{"compound": "MoP", "space_group": "P63/mmc", "system": "-2% biaxial strain in the (0001) plane", "method": "r2SCAN", "lowest ω_opt(Γ) (< 0 if imaginary) [cm^-1]": 170.8}
{"compound": "InMoO4", "space_group": "P-3m1", "method": "PBEsol", "V/N [Å3/atom]": 17.9}
{"compound": "Sn2Pt5Ag5", "space_group": "Pmmm", "method": "SevenNet-0 (machine-learned potential)", "lowest ω_opt(Γ) (< 0 if imaginary) [cm^-1]": 32.90}
{"compound": "SnAl2BaO6", "space_group": "P4/mmm", "system": "at 8 GPa", "method": "BEEF-vdW", "V/N [Å3/atom]": 10.7}
{"compound": "CrTi3Se8", "space_group": "P-3m1", "method": "TM", "remark": "doubtful: it includes the strain energy of another functional's geometry", "ΔH_f [eV/atom]": -1.01}
{"compound": "ErNiAs", "space_group": "F-43m", "method": "HSE06", "remark": "without LO-TO splitting", "highest Γ-point phonon frequency [cm^-1]": 187}
{"compound": "Al2Mg6Sr", "space_group": "P4/mmm", "system": "-0.75% biaxial strain in the (001) plane", "method": "r2SCAN", "lattice strain perpendicular to the (001) planes [%]": 0.728}
{"compound": "TiSi2-type Al2Ru", "system": "-1% biaxial strain in the (001) plane", "method": "HSE12", "computed direct band gap [eV]": 1.956}